First-principles data

With BEEF-vdW, we obtain for Cs2PbCl2At2 (space group I4/mmm) an electron effective mass of 0.39 m0.
Calculations on Na3LuI6 (space group R3) with DFT (PBEsol) (remark: doubtful) yield an electron effective mass of 1.28 m0.
Calculations on InAuScLi (space group F-43m) with DFT (r2SCAN) yield an electron effective mass of 0.69 m0.
With DFT (LDA), we obtain for BaSe2O6 (space group R3) an electron effective mass of 1.42 m0.
With HISS, we obtain for AgMgSbO4 (space group I-4) an electron effective mass of 0.44 m0.
With DFT (LDA), we obtain for CdTl2F4 (space group I4/mmm) an electron effective mass of 0.54 m0.
With DFT (PBEsol), we obtain for ScLaLiNaTe4 (space group P2/m) (remark: doubtful) an electron effective mass of 0.47 m0.
Calculations on SrWS4 (space group I41/a) with DFT (LDA) yield an electron effective mass of 0.87 m0.
With PBEsol+U, we obtain for ZnMg5S2Te4 (space group Cm) an electron effective mass of 0.19 m0.
Calculations on AgBaI2Br (space group C2) with DFT (r2SCAN) yield an electron effective mass of 0.32 m0.
Calculations on TiSrF6 (space group R-3m) with TASK (remark: doubtful) yield an electron effective mass of 6.79 m0.
Calculations on In3NaSb2Te2 (space group P-4m2) with r2SCAN+SOC (remark: doubtful: the gap is so narrow that the bands may be inverted) yield an electron effective mass of 0.06 m0.